Simulation summary

Formula & Space group & Case & Method & Remark & Result \\
\hline
otherwise H-covered Si0.75Ge0.25(001)-2×1 & - & reaction Si2H6(g) → SiH3* + SiH3* (dissociative adsorption) at the two atoms of one dimer (bare Si and bare Si), 2.41 nm² cell & transition-state theory on HSE06-D3(BJ)//r2SCAN+rVV10 & r2SCAN+rVV10 missed its lab check on barriers; one random arrangement of the alloy & log10 of the number of barrier crossings per second per free site from the gas at 1 Torr, 400 °C 2.9; log10 of the number of barrier crossings per second per free site from the gas at 1 Torr, 600 °C 2.7; log10 of the number of barrier crossings per second per free site from the gas at 1 Torr, 800 °C 2.6; log10 of the number of barrier crossings per second per free site from the gas at 1 Torr, 1000 °C 2.5; log10 k (s⁻¹) for barrier crossing from the adsorbed state, 400 °C 9.5; log10 k (s⁻¹) for barrier crossing from the adsorbed state, 600 °C 10.1 \\
Cu & Fm-3m & Si-F pair (Si on Cu's site and F on Cu's site), 108-site supercell, 1.80 Å apart, on lattice sites 2.53 Å apart, sharing 4 host neighbours & r2SCAN & this method missed its lab check on indium's pairs in Cu and Ag & binding energy Eb (positive values indicate an attractive interaction) -0.105 eV \\
gas-phase reaction SeH(SH) → SeH + SH & - & - & ωB97M-V//PBE0-D3(BJ) & not checked against measurements & bond dissociation energy at 298 K (as an enthalpy) 231.5 kJ/mol; reaction Gibbs free energy at 298 K and 1 bar 195 kJ/mol; reaction Gibbs free energy at 500 K and 1 bar 169 kJ/mol; reaction Gibbs free energy at 700 K and 1 bar 144 kJ/mol \\
an isolated pair of neutral Ar and La atoms & - & lowest electronic state found, spin-unrestricted & scalar-relativistic PBE0 & unlike r2SCAN's & number of spin-up minus spin-down electrons with the atoms 0.3 Å apart 3; number of spin-up minus spin-down electrons with the atoms 0.35 Å apart 3; number of spin-up minus spin-down electrons with the atoms 1.2 Å apart 3; number of spin-up minus spin-down electrons with the atoms 3 Å apart 1; number of spin-up minus spin-down electrons with the atoms 3.25 Å apart 1; number of spin-up minus spin-down electrons with the atoms 3.5 Å apart 1 \\